Calculated properties

* AlB2-type ytterbium diboride, neutral V_Yb, 54-atom cell: OFR2 mean density of states in a window of roughly ±0.4 eV centred on EF 0.360 states/eV per atom
* hexagonal Ba-Pd-Ga compound BaPd3Ga2 (P6/mmm), Si_Ga, 1 in 12: hybrid DFT (HSE06) mean density of states in a window of roughly ±0.4 eV centred on EF 0.284 states/eV per atom
* monoclinic Co-Pt-Ni compound Co2Pt5Ni5 (C2/m): DFT (r2SCAN) mean density of states in a window of roughly ±0.4 eV centred on EF 0.956 states/eV per atom, spin polarization around the Fermi energy -62.78 %, largest on-site spin moment 2.156 Bohr magnetons
* monoclinic Ca-Sc-Zn compound CaSc2Zn9 (C2/m), neutral V_Zn (site 1 of 4), 36-atom cell: vdW-DF2 mean density of states in a window of roughly ±0.4 eV centred on EF 0.674 states/eV per atom
* monoclinic indium mercury telluride In4HgTe3 (P2/c), neutral V_In (next to 1 Hg and 5 Te), 32-atom cell: DFT (r2SCAN) mean density of states in a window of roughly ±0.4 eV centred on EF 0.353 states/eV per atom
* monoclinic Ca-Mg-Ag compound Ca3Mg7Ag4 (C2/m), Al_Mg (site 2 of 4), 1 in 21: DFT (r2SCAN) mean density of states in a window of roughly ±0.4 eV centred on EF 0.492 states/eV per atom
* monoclinic tin mercury selenide Sn5HgSe6 (C2/m): hybrid DFT (HSE06) mean density of states in a window of roughly ±0.4 eV centred on EF 0.174 states/eV per atom
* rhombohedral Ca-Ni-In compound Ca3Ni8In (R3m): HISS mean density of states in a window of roughly ±0.4 eV centred on EF 0.425 states/eV per atom
* orthorhombic La-Au-Cu-Sn compound La2AuCu4Sn3 (C222), Li_Cu (site 1 of 3), 1 in 12: DFT (r2SCAN) mean density of states in a window of roughly ±0.4 eV centred on EF 0.419 states/eV per atom
* orthorhombic Mo-Rh compound MoRh2 (Cmcm), neutral Rh_Mo, 36-atom cell: hybrid DFT (HSE06) mean density of states in a window of roughly ±0.4 eV centred on EF 0.559 states/eV per atom
* tetragonal titanium gallium nitride Ti6Ga2N (P4/mmm), neutral V_Ga, 36-atom cell: hybrid DFT (HSE06) mean density of states in a window of roughly ±0.4 eV centred on EF 0.656 states/eV per atom
* hexagonal yttrium copper silicide YCuSi (P63/mmc): MS1 mean density of states in a window of roughly ±0.4 eV centred on EF 0.430 states/eV per atom
* monoclinic calcium platinum germanide CaPtGe (P21/c): WC mean density of states in a window of roughly ±0.4 eV centred on EF 0.290 states/eV per atom
* tetragonal Ti-Cu-Al compound TiCuAl (I4mm), neutral V_Cu, 27-atom cell: DFT (r2SCAN) mean density of states in a window of roughly ±0.4 eV centred on EF 0.702 states/eV per atom
* C15 LuRh2: optB88-vdW mean density of states in a window of roughly ±0.4 eV centred on EF 0.721 states/eV per atom
* orthorhombic Ag8Cu8PO11 (C222): DFT (r2SCAN) (remark: doubtful: the cells may be in different spin or electronic states, so their differences needn't come from the stated change) mean density of states in a window of roughly ±0.4 eV centred on EF 0.311 states/eV per atom